Computed values

ZrIr2Ni (P4/mmm)
functional: HSE06
elastic stiffness constant C$_{33}$: 387.9 GPa
elastic stiffness constant C$_{44}$: 162.9 GPa
VRH Poisson's ratio: 0.274

LiHfPtAl (F-43m)
functional: B3PW91
calculated largest gap near E$_F$: 2.244 eV
calculated energy separation between the highest filled and lowest empty states: 2.244 eV

monoclinic PtSn$_2$(100) slab (P2$_1$/c), 12.1 Å thick
functional: r²SCAN-L
density of states N(E) averaged over approximately E$_F$ ± 0.2 eV: 0.495 states/eV per atom

monoclinic ZrNb$_4$CrC$_6$ (P2/m), neutral Zr-on-Nb antisite (site 2 of 2), simulation box of 24 atoms
functional: HSE06
remark: not the ground state
density of states N(E) averaged over approximately E$_F$ ± 0.4 eV: 0.233 states/eV per atom
spin polarization near E$_F$: 6.42 %
total magnetic moment per cell: 4.777 Bohr magnetons
highest spin magnetic moment among all atomic sites: 2.493 Bohr magnetons

Zr4CSb2As (P-3m1)
functional: PBEsol
density of states N(E) averaged over approximately E$_F$ ± 0.2 eV: 0.550 states/eV per atom
G$_H$: 48.38 GPa
E$_{VRH}$: 129.3 GPa
elastic stiffness constant C$_{11}$: 154.3 GPa
elastic stiffness constant C$_{12}$: 112.0 GPa
elastic stiffness constant C$_{13}$: 114.8 GPa

trigonal ZrNb$_2$MoN$_4$(11$\bar{2}$0) slab (P3m1), 4.5 Å thick
functional: r2SCAN
workfunction: 3.8 eV

orthorhombic NbW$_2$Mo$_4$ (Fmmm)
functional: PBEsol
density of states N(E) averaged over approximately E$_F$ ± 0.2 eV: 0.476 states/eV per atom

rhombohedral Ta$_5$W$_2$(0001) slab (R$\bar{3}$m), 6.5 Å thick
functional: r2SCAN
surface energy: 3.5 J/m²

HfS$_2$Cl$_2$, Te incorporated on the Cl sublattice in a sheet, 1 of 12 replaced
functional: r2SCAN
E$_{vac}$ − E$_{CBM}$: 5.2 eV

Ba9BiAs2O3 (P-3m1)
functional: PBEsol
density of states N(E) averaged over approximately E$_F$ ± 0.4 eV: 0.494 states/eV per atom

B2 PdIn, Mg incorporated on the In sublattice, 1 of 16 replaced
functional: PBEsol
density of states N(E) averaged over approximately E$_F$ ± 0.4 eV: 0.339 states/eV per atom

ScNiSn (F-43m), (110) surface, 10.8 Å film
functional: mBEEF
workfunction: 4.0 eV

hexagonal Zr$_2$AuC (P6$_3$/mmc), neutral C monovacancy, 32-atom host supercell, chemical potentials taken from the elemental phases
functional: r2SCAN
formation enthalpy: 2.5 eV

rhombohedral Ba$_6$Mg$_7$ (R$\bar{3}$m)
functional: LDA
density of states N(E) averaged over approximately E$_F$ ± 0.4 eV: 0.994 states/eV per atom

MgLuAlO4 (R3m)
functional: PBEsol
m$_e$*: 0.37 m0

tetragonal Ti$_2$Ag (I4/mmm), Sb incorporated on the Ti sublattice, 1 of 18 replaced
functional: HSE06
density of states N(E) averaged over approximately E$_F$ ± 0.4 eV: 0.489 states/eV per atom

tetragonal La$_2$Ni$_2$Ag (P4/mbm)
functional: SevenNet-0 (machine-learned potential)
heat of formation: -0.4 eV/atom

cubic Mg$_2$Sc$_6$N(111) slab (Fm$\bar{3}$m), 10.4 Å thick
functional: HSE06
calculated electronic band gap: 0.0 eV

monoclinic K$_4$ThO$_4$ (C2/m), neutral native O interstitial, simulation box of 27 atoms
functional: r2SCAN
calculated largest gap near E$_F$: 1.761 eV
calculated energy separation between the highest filled and lowest empty states: 0.000 eV

monoclinic CrP$_2$ (chromium diphosphide) (C2/m), (100) facet, 14.1 Å thick
functional: MS1
workfunction: 4.6 eV

trigonal In$_3$Au$_3$PdSn$_2$ (P3m1)
functional: PBEsol
density of states N(E) averaged over approximately E$_F$ ± 0.4 eV: 0.348 states/eV per atom

Pd5AuCu4 (Amm2)
functional: PBEsol
transverse acoustic velocity v$_T$ in polycrystalline form: 2.096 km/s
Debye temperature derived from elastic moduli: 295.2 K

monoclinic Sr$_2$TeSeV$_4$O$_{16}$ (C2/m)
functional: optB88-vdW
m$_e$*: 1.22 m0

monoclinic ordered Sc$_{0.625}$Al$_{0.375}$N (P2/m), C incorporated on the N sublattice (site 2 of 4), 1 of 16 replaced
functional: HSE06
calculated largest gap near E$_F$: 0.876 eV
calculated energy separation between the highest filled and lowest empty states: 0.000 eV

orthorhombic SrPtZn (Pnma)
functional: LDA
remark: doubtful: it includes the strain energy of another functional's geometry
heat of formation: -0.7 eV/atom

trigonal Ba$_4$Ir$_2$O$_9$ (P$\bar{3}$m1)
functional: PBEsol
heat of formation: -2.0 eV/atom

monoclinic AgTl$_3$Te$_2$ (P2$_1$/c), neutral Te-on-Ag antisite, simulation box of 24 atoms
functional: r2SCAN
mean radial shift ⟨Δr⟩ of the defect's first neighbours (negative if inward): 0.356 Å
maximum host-atom displacement: 0.968 Å

trigonal CsSrBiBr$_6$ (P312)
functional: HSE06
calculated electronic band gap: 4.5 eV

PtNi3O6 (R3), Pd substituting for Ni (site 3 of 3), 1 in 12
functional: r2SCAN
unit-cell parameter a: 5.012 Å
lattice parameter c: 13.58 Å
average of the 6 shortest interatomic distances from the doping site: 2.032 Å
relative change in mean atomic volume: 1.501 %

monoclinic Ag$_2$In$_2$S$_3$Te (C2)
functional: r2SCAN
heat of formation: -0.5 eV/atom

α-lanthanum metaborate, Se incorporated on the O sublattice (site 1 of 3), 1 of 36 replaced
functional: r2SCAN
substitution energy E$_{sub}$: 5.8 eV

hexagonal PuCl$_3$ (plutonium(III) chloride) (P6$_3$/m), neutral He interstitial defect, simulation box of 24 atoms
functional: PBEsol
maximum host-atom displacement: 0.040 Å